{"formula": "thorium cobalt silicide (ThCo2Si2)", "sg": "I4/mmm", "xc": "r²SCAN+rVV10, from the optical spectrum", "Drude plasma frequency [eV]": 4.32}
{"formula": "lithium gold antimonide (Li2AuSb)", "sg": "P6_3/mmc", "xc": "HSE", "calculated band gap Eg [eV]": 0.00}